[DFT (LDA)] Sn2S3Se (Cm), sheet, 2 layers: calculated band-gap energy = 0.91 eV